DFT results

With HSE06, we obtain for MgHfN₂ (I4₁/amd) a calculated E_gap of 1.80 eV.
With PBE0, we obtain for LiVOsGe (F-43m) a calculated E_gap of 1.55 eV.
Calculations on Ta₄WNb (P4/mmm) with WC yield a calculated E_gap of 0.00 eV.
With PBEsol+DMFT, we obtain for NbAl2 (Cmmm) a calculated E_gap of 0.00 eV.